Within r²SCAN+rVV10, YLa$_3$K$_4$S$_8$ [R$\bar{3}$m] is found to have an electrons per atom (filled shells, S 3p) of 4.9 and a band centre from the valence band top (filled shells, S 3p) of -1.05 eV.

SnIn$_2$Ca$_3$ [Cmmm] was studied in r2SCAN meta-GGA, where its electrons per atom (filled shells, In 5s) equals 1.6, its band centre from the Fermi level (filled shells, In 5s) equals -5.38 eV, its electrons per atom (filled shells, In 5p) equals 2.7, its band centre from the Fermi level (filled shells, In 5p) equals -1.78 eV, its electrons per atom (filled shells, Sn 5s) equals 1.7 and its band centre from the Fermi level (filled shells, Sn 5s) equals -7.19 eV.

MgYRbBr$_6$ [P$\bar{3}$1c] was studied in r²SCAN+rVV10, where its electrons per atom (filled shells, Rb 4p) equals 6.0, its band centre from the valence band top (filled shells, Rb 4p) equals -8.74 eV, its electrons per atom (filled shells, Y 4d) equals 1.6, its electrons per atom (filled shells, Br 4p) equals 5.6 and its band centre from the valence band top (filled shells, Br 4p) equals -1.04 eV.

Within r2SCAN meta-GGA, Al$_2$SiO [I$\bar{4}$2d] is found to have an electrons per atom (filled shells, Al 3p) of 1.4, a band centre from the Fermi level (filled shells, Al 3p) of -4.95 eV, an electrons per atom (filled shells, Si 3p) of 3.2, a band centre from the Fermi level (filled shells, Si 3p) of -2.63 eV, an electrons per atom (filled shells, O 2p) of 5.1 and a band centre from the Fermi level (filled shells, O 2p) of -7.44 eV.

Within r2SCAN meta-GGA, Zn$_5$AgRh$_4$ [P4/mmm] is found to have an electrons per atom (filled shells, Rh 4d) of 8.7, a band centre from the Fermi level (filled shells, Rh 4d) of -2.04 eV, an electrons per atom (filled shells, Ag 4d) of 9.9, a band centre from the Fermi level (filled shells, Ag 4d) of -5.46 eV, an electrons per atom (filled shells, Zn 3d) of 10 and a band centre from the Fermi level (filled shells, Zn 3d) of -6.96 eV.

AuSb2P [Pmm2] was studied in r2SCAN meta-GGA, where its electrons per atom (filled shells, P 3p) equals 3.6 and its band centre from the Fermi level (filled shells, P 3p) equals -3.68 eV.

Within r²SCAN+rVV10, C$_{10}$H$_{16}$Ag$_2$Br$_4$N$_4$ [P2$_1$/c] is found to have an electrons per atom (filled shells, Ag 4d) of 9.9, a band centre from the valence band top (filled shells, Ag 4d) of -2.27 eV, an electrons per atom (filled shells, C 2p) of 2.8, a band centre from the valence band top (filled shells, C 2p) of -6.45 eV, an electrons per atom (filled shells, N 2p) of 2.9 and a band centre from the valence band top (filled shells, N 2p) of -6.99 eV.

AlIn$_4$Hf$_{15}$ [P4/mmm] was studied in r2SCAN meta-GGA, where its electrons per atom (filled shells, Al 3p) equals 2.4 and its band centre from the Fermi level (filled shells, Al 3p) equals -2.63 eV.

Sr2MgPd2Al [Ibam] was studied in r2SCAN meta-GGA, where its electrons per atom (filled shells, Pd 4d) equals 9.6, its band centre from the Fermi level (filled shells, Pd 4d) equals -3.25 eV, its electrons per atom (filled shells, Al 3p) equals 2.4 and its band centre from the Fermi level (filled shells, Al 3p) equals -2.96 eV.

Within r2SCAN meta-GGA, tin monoxide (SnO) [P2$_1$2$_1$2$_1$] is found to have an electrons per atom (filled shells, Sn 5s) of 1.5, a band centre from the valence band top (filled shells, Sn 5s) of -5.25 eV, an electrons per atom (filled shells, Sn 5p) of 1.3, a band centre from the valence band top (filled shells, Sn 5p) of -3.79 eV, an electrons per atom (filled shells, O 2p) of 5.0 and a band centre from the valence band top (filled shells, O 2p) of -4.37 eV.

BiBaK [P6$_3$/mmc] was studied in r²SCAN+rVV10, where its electrons per atom (filled shells, Bi 6p) equals 4.9 and its band centre from the valence band top (filled shells, Bi 6p) equals -1.50 eV.

Within r2SCAN meta-GGA, Sn$_3$Ca$_5$ [I4/mcm] is found to have an electrons per atom (filled shells, Sn 5s) of 1.7, a band centre from the Fermi level (filled shells, Sn 5s) of -6.76 eV, an electrons per atom (filled shells, Sn 5p) of 4.2 and a band centre from the Fermi level (filled shells, Sn 5p) of -1.34 eV.

Within r²SCAN+rVV10, Mg$_2$Rb$_3$Cl$_7$ [I4/mmm] is found to have an electrons per atom (filled shells, Rb 4p) of 6.0, a band centre from the valence band top (filled shells, Rb 4p) of -8.48 eV, an electrons per atom (filled shells, Cl 3p) of 5.8 and a band centre from the valence band top (filled shells, Cl 3p) of -1.25 eV.

Within r²SCAN+rVV10, 2H-lanthanum dibromide [P6$_3$/mmc] is found to have an electrons per atom (filled shells, La 5d) of 1.9, an electrons per atom (filled shells, La 4f) of 0.2, a band centre from the valence band top (filled shells, La 4f) of -2.52 eV, an electrons per atom (filled shells, Br 4p) of 5.3 and a band centre from the valence band top (filled shells, Br 4p) of -4.48 eV.

Within r2SCAN meta-GGA, RuNi$_2$La$_4$ [I$\bar{4}$2d] is found to have an electrons per atom (filled shells, Ru 4d) of 7.4 and a band centre from the Fermi level (filled shells, Ru 4d) of -1.95 eV.

V$_2$Am$_5$O$_{12}$ [C2/m] was studied in r²SCAN+U, where its electrons per atom (filled shells, Am 6d) equals 1.2, its band centre from the Fermi level (filled shells, Am 6d) equals -4.64 eV, its electrons per atom (filled shells, Am 5f) equals 6.1, its band centre from the Fermi level (filled shells, Am 5f) equals -1.06 eV, its electrons per atom (filled shells, V 3d) equals 2.9 and its band centre from the Fermi level (filled shells, V 3d) equals -4.00 eV.

Within r²SCAN+rVV10, K2AgP [Cmcm] is found to have an electrons per atom (filled shells, K 3p) of 6.0, a band centre from the valence band top (filled shells, K 3p) of -14.55 eV, an electrons per atom (filled shells, Ag 4d) of 9.8, a band centre from the valence band top (filled shells, Ag 4d) of -4.14 eV, an electrons per atom (filled shells, P 3p) of 4.6 and a band centre from the valence band top (filled shells, P 3p) of -1.12 eV.

Within r2SCAN meta-GGA, ZnCu$_2$Si [R3m] is found to have an electrons per atom (filled shells, Cu 3d) of 9.7, a band centre from the Fermi level (filled shells, Cu 3d) of -3.79 eV, an electrons per atom (filled shells, Zn 3d) of 10, a band centre from the Fermi level (filled shells, Zn 3d) of -7.88 eV, an electrons per atom (filled shells, Si 3p) of 3.0 and a band centre from the Fermi level (filled shells, Si 3p) of -5.27 eV.

C5H17N2NaO11P2 [P-1] was studied in r²SCAN+rVV10, where its electrons per atom (filled shells, C 2p) equals 2.8, its band centre from the valence band top (filled shells, C 2p) equals -5.09 eV, its electrons per atom (filled shells, P 3p) equals 1.4, its band centre from the valence band top (filled shells, P 3p) equals -5.42 eV, its electrons per atom (filled shells, O 2p) equals 5.0 and its band centre from the valence band top (filled shells, O 2p) equals -3.38 eV.

Within r2SCAN meta-GGA, YLi$_2$AsO [P4/mmm] is found to have an electrons per atom (filled shells, O 2p) of 5.2 and a band centre from the valence band top (filled shells, O 2p) of -3.94 eV.

AgMgSrSi$_2$ [I$\bar{4}$m2] was studied in r2SCAN meta-GGA, where its electrons per atom (filled shells, Ag 4d) equals 9.8, its band centre from the Fermi level (filled shells, Ag 4d) equals -5.31 eV, its electrons per atom (filled shells, Si 3p) equals 3.8 and its band centre from the Fermi level (filled shells, Si 3p) equals -2.64 eV.

AlIn$_7$Sb$_8$ [F$\bar{4}$3m] was studied in r²SCAN+rVV10, where its electrons per atom (filled shells, Sb 5p) equals 3.5 and its band centre from the valence band top (filled shells, Sb 5p) equals -2.55 eV.

YbAl$_3$CmO$_7$ [Cmm2] was studied in r2SCAN meta-GGA, where its electrons per atom (filled shells, Cm 6d) equals 1.1, its band centre from the Fermi level (filled shells, Cm 6d) equals -7.11 eV, its electrons per atom (filled shells, Cm 5f) equals 7.1, its band centre from the Fermi level (filled shells, Cm 5f) equals -4.80 eV, its electrons per atom (filled shells, O 2p) equals 5.1 and its band centre from the Fermi level (filled shells, O 2p) equals -6.86 eV.

Mo$_2$InLaO$_8$ [P$\bar{3}$m1] was studied in r²SCAN+U, where its electrons per atom (filled shells, La 5d) equals 1.0, its band centre from the valence band top (filled shells, La 5d) equals -3.53 eV, its electrons per atom (filled shells, La 4f) equals 0.2, its band centre from the valence band top (filled shells, La 4f) equals -2.52 eV, its electrons per atom (filled shells, In 5s) equals 1.9 and its band centre from the valence band top (filled shells, In 5s) equals -1.00 eV.